compound  space group  system  method  remark  result
Ru(0001)-(2×2) with 0.25 ML of O in hcp sites  -  C atom (in C2H5; bonded to 2 H and C, and to 2 Ru of the surface) of the adsorbed product of the step ZnEt2 → ZnEt* + Et*, at a coverage of 0.99/nm²  r2SCAN ΔSCF on r2SCAN+rVV10 geometries  its lab check passed, but had no case like this; the product may have lower forms  binding energy E_b of the carbon 1s level with respect to the Fermi energy after calibration to one experimental line 283.78 eV
single Mo atom on freestanding pristine monolayer 1H-MoTe₂  -  in its adsorbed configuration  r2SCAN+rVV10  -  Bader charge on the Mo atom 0.37 e; site-projected moment of Mo (Hirshfeld scheme) 4.57 μB; M_tot 6 μB; shortest Mo–Te interatomic distance 2.85 Å
monoclinic Al1 Cu1  C2/m  Cu-site Ti, Cu(4i) site with d_NN = 2.49 Å (to Al), cell angle β = 125°  RPBE + defect scattering theory  not checked against measurements  direction-averaged residual resistivity per atomic percent in the dilute limit 38.3 μΩ cm per at.%
amorphous InGaZnO4 of low density (4.75 g/cm³)  -  O atom (bonded to 1 In and 2 Ga; 3.68 Å from the defect) at an O vacancy (charge 0; the missing O was bonded to 2 In and 1 Zn; nearest metals Zn at 1.6 Å, In at 1.9 Å, In at 2.5 Å, Ga at 3.0 Å and Ga at 3.5 Å)  HSE06 on r2SCAN geometries  such values missed their lab check; a learned potential made the glass  ¹⁷O quadrupolar coupling constant C_Q 5.93 MHz
MoOCl₄* on Si-terminated tetragonal MoSi₂(112) with H* preadsorbed at 7.3 nm⁻²  -  in-plane cell area 1.24 nm²  RPBE//rev-vdW-DF2  the same calculation in rev-vdW-DF2 missed its lab check on clean surfaces; the layer rearranges into a higher form than its reference, and a lower one may exist; the surface itself rearranges; it may split as it lands  ΔE_ads relative to the clean surface (positive = weaker adsorption) 0.94 eV
bare bixbyite-type Y₂O₃(111)  -  reaction Y* + MoF6(g) → [1 Mo in Y's place, with 3 F adsorbed]* + YF3(g) at a top Y atom (originally bonded to 5 O), surface area of 1.94 nm² per cell  HSE06-D3(BJ)//r2SCAN+rVV10  not checked against measurements  reaction energy of the conversion -5.47 eV
structurally rearranged NH₂- and NH-functionalized amorphous Si₃N₄ with fluorine in place of 3.4 NH₂ groups per square nanometer  -  surface area of 1.16 nm² per cell  HSE06//r2SCAN+rVV10  one patch of a glass that a learned potential made  surface-modification-induced change in vacuum level relative to the electrostatic potential at the slab center 1.38 eV
orthorhombic Ru1 Y3  Pnma  crystal structure from r2SCAN, cell edges c, a, b in order of increasing length  r2SCAN + SOC  -  areal ballistic conductance for transport normal to the (001) plane 0.216 ×10¹⁵ S/m²; areal ballistic conductance for transport normal to the (100) plane 0.174 ×10¹⁵ S/m²; areal ballistic conductance for transport normal to the (010) plane 0.216 ×10¹⁵ S/m²; areal ballistic conductance for transport normal to the (110) plane 0.189 ×10¹⁵ S/m²; areal ballistic conductance for transport normal to the (101) plane 0.200 ×10¹⁵ S/m²; areal ballistic conductance for transport normal to the (011) plane 0.213 ×10¹⁵ S/m²
amorphous In-Ga-Zn-O (In:Ga:Zn = 3:2:1)  -  O atom (bonded to 1 In and 2 Ga; 3.12 Å from the defect) at interstitial H (charge -1; as a hydroxyl; nearest metals Zn at 2.3 Å, In at 2.5 Å, Ga at 2.6 Å, In at 2.8 Å and In at 3.4 Å)  r²SCAN  such values missed their lab check; a learned potential made the glass; it may ionize in a larger cell; metals trap two of the electrons, and in HSE06 such forms are almost never as stable as charge +1  ¹⁷O quadrupolar coupling constant C_Q 5.63 MHz; asymmetry η_Q of the quadrupole coupling tensor 0.14
elementary step SiH₃Cl* → SiH₃* + Cl* on the Si termination of C54-TiSi₂(111) at 8.8 nm⁻² Si precoverage  -  in-plane cell area 1.36 nm²  r2SCAN+rVV10//rev-vdW-DF2  not checked against measurements  energy of reaction with all species adsorbed separately -0.60 eV
CH₂CHCHO on the (111) surface of nickel  -  -  rev-vdW-DF2  this method missed its lab check on binding energies  harmonic Gibbs free energy of adsorption at 10 Pa and 200 °C -0.44 eV; harmonic Gibbs free energy of adsorption at 10 Pa and 300 °C -0.16 eV; harmonic Gibbs free energy of adsorption at 10 Pa and 400 °C 0.12 eV
a-SiO₂ slab with 4.1 surface OH per nm²  -  reaction Ru(C6H6)(chd) → Ru(C6H6)* + chd (Ru(C6H6)(chd) = (benzene)(1,3-cyclohexadiene)ruthenium) at a full inhibitor layer of bis(dimethylamino)dimethylsilane (bound by SiMe2(NMe2)2 + H* → SiC4H12N* + C2H7N; 2.1 per nm²), A = 1.45 nm² per cell  optB88-vdW//r2SCAN+rVV10  not checked against measurements; from a constrained structure, not a true saddle; includes a rearrangement of the surface; one patch of a glass that a learned potential made; the constraint may raise the top; the products lie above the transition state; the slab has a lower form  saddle-point energy relative to the isolated reactants 2.51 eV; change in transition-state energy due to the inhibitor (inhibited − uninhibited, most favorable site on each) 2.17 eV
Si(111), with one H on each top Si atom  -  etch step (*Si)Si(OH)3 → *Si(OH) + Si(OH)2(g) (Si(OH)2 leaving), 1.15 nm² cell  HSE06-D3(BJ)//r2SCAN+rVV10 with a CCSD(T) cluster correction  r2SCAN+rVV10 missed its lab check on desorption  energy change on reaction to the separated products 2.21 eV
the reaction CHCHC* → CHC* + CH* on Al-terminated RuAl(100)  -  -  optB88-vdW//rev-vdW-DF2  the same calculation in rev-vdW-DF2 missed its lab check  transition-state energy relative to the adsorbed reactant 1.86 eV
isolated slab with 6 metal-atom layers built from bulk ferroelectric Pca21 Hf₀.₅Zr₀.₅O₂ in the (111) orientation  -  polar c axis, alternating Hf and Zr planes, 1×2 supercell, 2 OH⁻ adsorbed on the positive surface and 2 H⁺ on the negative surface per 91 Å² cell  r2SCAN+rVV10  not checked against measurements; sensitive to the arrangement of H  E_vac at the face with positive polarisation charge referenced to E_vac at the face with negative polarisation charge 0.64 eV; ionisation energy change ΔIE from the bare film (bulk band-edge reference, two-face average) -0.60 eV
a single Ru adatom on Cu(100) under 1.5% of biaxial compression  -  -  RPBE  the same calculation in r2SCAN+rVV10 missed its lab check on metal adatoms  adatom binding energy relative to the free atom (negative = bound) -3.159 eV
reaction cyclo[CH(SiH₃)CHCHCHCH]* → (Cp)* + SiH₃* on Si-terminated CoSi₂(111)  -  -  RPBE//rev-vdW-DF2  -  saddle-point energy with respect to the gaseous reactant 1.41 eV
gas-phase reaction HfCpCl3 + Si(OSiH3)3 → HfCpCl2 + SiCl(OSiH3)3  -  second reactant: a molecular model of an E′ centre, which is a threefold Si with an unpaired electron; surface modeled: silica  ωB97X-D3(BJ)  -  change in entropy from reactants to products at 298 K and 1 bar -6.0 J/(mol K); ΔZPVE from reactants to products 2.4 kJ/mol
polar orthorhombic HfO₂ with Sn substituting for 25% of the cations  -  zero stress, single Hf₂₄Sn₈O₆₄ SQS, homogeneous polarization switching via Pbcm, O ions crossing the cation planes  LDA  the same calculation in r2SCAN+rVV10 missed its lab check; real films switch at far lower fields  E_c (intrinsic, max. path slope, forward) 17.5 MV/cm; intrinsic coercive field from the maximum slope of the switching path, backward 17.4 MV/cm
Al-doped polar orthorhombic Hf₀.₅Zr₀.₅O₂ (Pca2₁) with Al on 6.25% of cation sites and charge-compensating vacancies on 1.56% of O sites  -  (001)-oriented film at -3% epitaxial strain, biaxial, one Hf₁₅Zr₁₅Al₂O₆₃ special quasirandom structure, uniform switching through the Pbcm phase, oxygen ions passing through the cation planes  LDA  the same calculation in r2SCAN+rVV10 missed its lab check; real films switch at far lower fields  E_c (intrinsic, max. path slope, forward) 15.8 MV/cm; intrinsic coercive field from the maximum slope of the switching path, backward 12.8 MV/cm
SiH₃F* → SiH₂F* + H* on Co/Si-terminated CoSi(100)  -  -  rev-vdW-DF2  not checked against measurements  energy of reaction with all species adsorbed separately -0.38 eV
Al at the coincidence interface of Rh(111) with Si-terminated 3C-SiC(111)  -  one solute atom per 0.75 nm², matched at 4:3 surface cells, rotated by 30°, SiC strained by 0.7% and 0.7%  GGA-PBEsol  the same calculation in r2SCAN missed its lab check; an idealized interface, with no sites tried inside the SiC; the conductor would break within itself first  Δ(2γ_int) per solute atom in the Rice-Wang model, solute on the Rh fracture surface (negative = embrittling) -0.18 eV
(-111) face of β-ZrF₄  -  reaction Zr* + 4 F* + 2 SiCl4(g) → Zr vacancy + ZrF2Cl2(g) + 2 SiFCl3(g) at a top Zr atom (originally bonded to 6 F), surface area of 1.80 nm² per cell  rev-vdW-DF2//r2SCAN+rVV10  r2SCAN+rVV10 missed its lab check on which materials etch  ΔE_overall per atom removed 1.52 eV
H_O (one H on an O site) in amorphous In-Ga-Zn oxide with In:Ga:Zn = 3:1:1  -  -1 charge state, H–In bond lengths 1.85 Å and 2.10 Å, shortest H···O distance 2.49 Å  r²SCAN  a learned potential made the glass; this method's wavenumbers just missed their lab check  top harmonic frequency among the H vibrations 1406 cm⁻¹; Bader charge on H -0.48 e